Q: What does MACE-MPA-0 (machine-learned potential) give for the Pt-Cu compound Pt3Cu in #139 (cell parameters taken from Co3Cu)?
A: The lowest Γ-point phonon frequency excluding acoustic modes (imaginary reported as negative) is 195.9 1/cm.

Q: What does GGA-PBEsol give for the Zr-Au-Ga compound ZrAu2Ga in #225?
A: The lowest Γ-point phonon frequency excluding acoustic modes (imaginary reported as negative) is 86.15 1/cm.

Q: What does HSE give for the Ba-In-Ga compound BaIn2Ga2 in #139 (at 4 GPa)?
A: The lowest Γ-point phonon frequency excluding acoustic modes (imaginary reported as negative) is 27.58 1/cm.

Task: estimate the MACE-MPA-0 (machine-learned potential) result for CaFeS2O8 in #12.
Answer: lowest Γ-point phonon frequency excluding acoustic modes (imaginary reported as negative) 55.49 1/cm